Computed values

1. (0001) surface of β-Si3N4 bearing 6.0 OH and 6.0 NH per nm², after 6.0 OH per nm² were replaced by Cl, reaction OH(surface) + 1/2 Cl2(g) → Cl(surface) + 1/2 O2(g) + 1/2 H2(g), lateral cell area of 1.50 nm²: rev-vdW-DF2//r2SCAN+rVV10 (remark: not checked against measurements; the starting surface has a lower form) mean reaction energy between zero coverage and this coverage 1.79 eV
2. a free-standing (001) film of 6 cation layers cut from θ (C2/m) Al2O3, indexed on a 11.8 × 2.9 × 5.6 Å cell, 2×1 cell, with 2 HCl taken up on each face per 34 Å² cell: r2SCAN+rVV10 (remark: not checked against measurements) out-of-plane distance between metal-ion layers 1 and 2, numbered from each free surface and averaged over the two 2.603 angstrom, out-of-plane distance between metal-ion layers 2 and 3, numbered from each free surface and averaged over the two 2.839 angstrom, out-of-plane distance between metal-ion layers 3 and 4, numbered from each free surface and averaged over the two 2.607 angstrom
3. a-InGaZnO4 at a low density of 5.24 g/cm³, Ga atom (bonded to 4 O at 1.82 to 1.87 Å) (the higher in coupling of 2 such), defect-free, melt-quenched sample 8: HSE06 on r2SCAN geometries (remark: such values missed their lab check; a learned potential made the glass) ⁷¹Ga C_Q 7.3 MHz
4. acid hydrolysis of the Si–Br bond in SiH(SiH3)2–Br (a cluster model of halogen-etched silicon) by H3O⁺ in aqueous solution, associative attack at 1 molar etchant, with 3 more water molecules included explicitly: LC-ωPBE-D3(BJ)/SMD//B3LYP-D4 (remark: this method missed its lab check; probably too high, as the hydronium must stay beside the bond) Gibbs free energy of association of the separated reactants into the reactant complex at 25 °C 35.7 kJ mol⁻¹, free energy ΔG of the reaction intermediate referenced to infinitely separated reactants (adduct, 25 °C) 55.7 kJ mol⁻¹, G(TS2) − G(separated reactants) for Si–Br bond breaking with H transfer at 25 °C 59.2 kJ mol⁻¹, relative free energy of the product complex (PC) at 25 °C, with the sum of the isolated reactants set to zero 55.9 kJ mol⁻¹
5. a-InGaO (In:Ga = 3:1), O atom (bonded to 4 In; 3.16 Å from the defect) at interstitial H (charge -1; as H on metal; nearest metals In at 1.8 Å, In at 1.9 Å, Ga at 2.8 Å, Ga at 3.2 Å and In at 3.5 Å): LAK on r2SCAN geometries (remark: such values missed their lab check; a learned potential made the glass; usually not the lowest form at this charge) nuclear quadrupole coupling constant C_Q of ¹⁷O 2.90 MHz
6. wurtzite GaN, vacancy-F pair (V_{Ga}–F_{N}), charge +1, spin 1, about Cs symmetry, nucleus: N with 3 Ga at 1.92 to 1.93 Å, with the most spin, mean of 2 alike: r2SCAN on HSE06 geometries (remark: the ground state is unsure) CQ(¹⁴N) 3.62 MHz, site spin magnetisation (Voronoi-cell integration) 0.772 electrons
7. TaHCl2⁻ formation by electron attachment to gas-phase TaH2Cl2 with loss of a neutral hydrogen atom: PBE0-D3(BJ)//ωB97X-D3(BJ) (remark: not checked against measurements; a ground state's spin is unsure) thermodynamic threshold (T = 0 K) 1.74 eV
8. neutral Pd atom interacting with a neutral Pb atom in vacuum, lowest-energy state found, with respect to the isolated atoms: scalar-relativistic LDA (remark: not checked against measurements; lacks spin-orbit coupling, which matters here) pair potential V(r) at r = 2 Å -0.868 eV, pair potential V(r) at r = 2.2 Å -3.029 eV, pair potential V(r) at r = 2.4 Å -3.529 eV
9. cubic ZnTe (No. 216), In_Zn at the ISF on the (111) plane, charge state +1: HSE06 on r2SCAN geometries (remark: not checked against measurements) dopant segregation energy at the site closest to the fault plane, taken from the side of the polar fault with the lower dopant energy, negative values meaning segregation is favored -0.007 eV
10. zero-bias junction of w-AlN(0001) with N-terminated TiN(111) on both sides, tFE = 8 cation layers, B1-TiN strained to the FE lattice, abrupt monodomain model, layer 1 at the interface P points away from: r2SCAN+rVV10 (remark: not checked against measurements; an electrode reconstructed) layer-projected DOS at the Fermi energy, cation layer 7 0.00023 per eV per cation, layer-projected DOS at the Fermi energy, cation layer 8 0.0023 per eV per cation
11. dipolar dissociation (DD) channel e + CrO2H2 → O⁻ + [Cr(O)H2]⁺ + e (gas phase, rearranged cation): r2SCAN-D4//ωB97X-D3(BJ) (remark: not checked against measurements; the double hybrid and the other functionals disagree) thermodynamic threshold (T = 0 K) 12.31 eV
12. exchange reaction BCl3(g) + Zn(C2H5)2(g) → BCl2CH2CH3(g) + Zn(C2H5)Cl(g): transition-state theory with Eckart tunneling on r2SCAN-D4//ωB97X-D3(BJ) (remark: not checked against measurements) common logarithm of the high-pressure limiting rate coefficient in cm³ molecule⁻¹ s⁻¹ at 100 °C -16.6, common logarithm of the high-pressure limiting rate coefficient in cm³ molecule⁻¹ s⁻¹ at 200 °C -16.3, common logarithm of the high-pressure limiting rate coefficient in cm³ molecule⁻¹ s⁻¹ at 300 °C -16.0, common logarithm of the high-pressure limiting rate coefficient in cm³ molecule⁻¹ s⁻¹ at 400 °C -15.8